Br<sub>5</sub>NdTb (P2<sub>1</sub>/m) by r2SCAN+rVV10 → m*<sub>DOS</sub> (electrons) 1.9 m0, effective density of states in the conduction band at room temperature 6.5e+19 cm⁻³, E(next same-spin CB) − E(lowest CB) 0.01 eV, m<sub>h</sub> 5.7 m0, density of states effective mass of holes 7.6 m0, N<sub>v</sub> at room temperature 5.2e+20 cm⁻³
Ba2LaCu4O8 (Cmmm) by r2SCAN meta-GGA → density of states at the Fermi level 0.14 per eV per atom
Ac<sub>2</sub>HgO<sub>8</sub>Os (C2/m) by HSE06 hybrid DFT → calculated lowest direct bandgap 2.11 eV, bandgap calculated with spin–orbit coupling (SOC) 1.92 eV, calculated SOC-corrected minimum direct gap 2.00 eV
FeO<sub>7</sub>P<sub>2</sub> (P2<sub>1</sub>/c) by r2SCAN+U → μ_Fe 4.09 Bohr magnetons
Li4Yb3Ge2N6 (C2/m) by r2SCAN meta-GGA → solar absorptance at zero transmittance 78 %, T<sub>vis</sub> of a 10 nm film 80 %, hyperbolic window width 0.00 eV, average interband contribution to Im(ε) in the 800–2500 nm range 5.9
Ga<sub>3</sub>Mg<sub>10</sub>Zn<sub>3</sub> (P-62m) by r2SCAN meta-GGA → mean atomic volume 19.6 Å³/atom
Na2NpO2Br4 (C2/m) by r2SCAN+rVV10 → d<sub>NN</sub>(Np–O) 1.74 Å, d<sub>NN</sub>(Np–Br) 2.82 Å, d<sub>NN</sub>(Na–Br) 3.08 Å
AuNi<sub>2</sub>Rh (P4/mmm) by r2SCAN meta-GGA → μ<sub>0M</sub> 0.56 T, spin polarization of the density of states at the Fermi level -54 %
Ba<sub>3</sub>CuGa<sub>4</sub> (Pmmn) by r2SCAN meta-GGA → mean atomic volume 29.0 Å³/atom
AuPt<sub>2</sub>Ti (P4/mmm) by r2SCAN meta-GGA → average net Bader charge per Ti atom 1.70 e, average net Bader charge per Pt atom -0.73 e, average net Bader charge per Au atom -0.23 e
Rb2BePo2 (Ibam) by HSE06 hybrid DFT → calculated lowest direct bandgap 2.39 eV, bandgap calculated with spin–orbit coupling (SOC) 1.67 eV, calculated SOC-corrected minimum direct gap 1.69 eV
C<sub>16</sub>H<sub>40</sub>As<sub>2</sub>N<sub>2</sub>Se<sub>6</sub> (P-1) by r2SCAN+rVV10 → energy above the convex hull 67 meV/atom, atomisation energy per atom 3.93 eV atom⁻¹, ρ<sub>calc</sub> 2.13 g cm⁻³
CuGe<sub>2</sub>Mg<sub>3</sub>Y<sub>3</sub> (P-62m) by r2SCAN meta-GGA → average interband contribution to Im(ε) in the 800–2500 nm range 22
Br<sub>6</sub>HoInPb (P-31c) by r2SCAN+rVV10 shifted to the HSE06 gap → zero-frequency electronic refractive index 2.05, optical permittivity ε<sub>opt</sub> 4.19, index of refraction n for 589 nm light 2.14, long-wavelength refractive-index anisotropy 0.047, birefringence Δn at 589 nm 0.052, Abbe coefficient 15
Br<sub>12</sub>Mn<sub>5</sub>Ni (C2/m) by r2SCAN+U+rVV10 → d<sub>NN</sub>(Ni–Br) 2.58 Å, d<sub>NN</sub>(Mn–Br) 2.68 Å
MgO<sub>6</sub>TeV (P-31c) by r2SCAN meta-GGA → ΔH<sub>f</sub> -2.03 eV atom⁻¹